Calculated properties

RPBE//rev-vdW-DF2 run on splitting of surface-bound CH3 into surface-bound CH2 and one hydrogen adatom on the silicon/titanium-terminated (131) face of C54 TiSi2 (a-axis shortest, c-axis longest) finished: transition-state energy relative to the adsorbed reactant = 0.89 eV
r2SCAN ΔSCF on r2SCAN+rVV10 geometries run on am-SiO2 with a surface OH concentration of 4.1 per nm², N atom (bonded to 2 C and Al; accepting an H bond from O) of intact adsorbed Al(NMe2)3, at a coverage of 0.69/nm² (remark: not checked against measurements; one small patch, and a learned potential made the glass; the surface is metastable, as it has a lower form; at best metastable, as a reacted form is lower) finished: N 1s core-level shift (CLS) with respect to nitrogen bonded to 2 C and one Al in the free tris(dimethylamido)aluminium molecule = 0.58 eV, initial-state part of the N 1s shift (relative to N bonded to 2 C and Al in gaseous Al(NMe2)3) = 1.23 eV, final-state (screening) part of the N 1s shift (relative to N bonded to 2 C and Al in gaseous Al(NMe2)3) = -0.65 eV
HSE06-D3(BJ)//r2SCAN+rVV10 run on hydroxylated monoclinic ZrO2(-111), with 2.3 terminal OH, 2.3 bridging OH and 2.3 H2O per nm², reaction O-H* + HfCl4 → O-HfCl3* + HCl (first ligand exchange), 1.33 nm² cell (remark: r2SCAN+rVV10 missed its lab check on barriers; a higher saddle may lie on the way; a lower path may exist) finished: TS energy relative to isolated reactants = -1.48 eV, transition-state energy relative to the adsorbed products = 1.03 eV
PBE0-D3(BJ)//ωB97X-D3(BJ) run on gas-phase ion-pair formation e⁻ + FeCpH(CO) → FeCpH⁻ + CO⁺ + e⁻ (remark: not checked against measurements) finished: Eth (thermochemical, 0 K) = 14.24 eV
r2SCAN + one-dimensional multiphonon theory with HSE06 coupling run on IGZO (InGaZnO4) (P2/m), Pt-on-Ga substitution, no cation disorder, net spin moment per supercell 1 μB in charge state +2 and 0 μB in charge state +1 (remark: one charge would lose its carrier to a band; other routes probably dominate; depends on where the coupling is taken; such values missed their lab check badly, and real capture can be far faster) finished: direct multiphonon electron capture cross-section at 300 K, charge state +2 = 1.8e-20 cm²
ωB97M-V with measured sublimation enthalpies run on the reaction IrH(PF3)4(g) + 5/2 (CH3)2NNH2(g) → Ir(s) + 2 HN(CH3)2(g) + 4 PF3(g) + HCN(g) + 2 NH3(g) (remark: this method missed its lab check) finished: reaction enthalpy at 298 K = 0.44 eV
r2SCAN-D4//ωB97X-D3(BJ) run on the gas-phase dissociation TiCl2(OH)2 → TiCl2(OH) + OH (remark: not checked against measurements) finished: bond dissociation energy at 0 K = 4.59 eV
LDA run on anatase TiO2 with 4 Si for Ti in 8 formula units, one quasi-random cell, stress-free, space group P2221, the ideal anatase cell's axes a ≤ b (remark: not checked against measurements) finished: a = 3.604 Å, lattice constant b = 3.604 Å, c-axis length = 9.040 Å, V_cell/Z = 29.35 Å³, max. cell-angle deviation from 90° = 0.1 degrees